DFT results

Compound & Space group & Theory & Remark & Highest zone-center phonon [cm⁻¹] \\
\hline
Ba$_5$Ag$_2$F$_{12}$ & C2/m, monoclinic & r2SCAN meta-GGA & has imaginary modes; without LO-TO splitting & 357 \\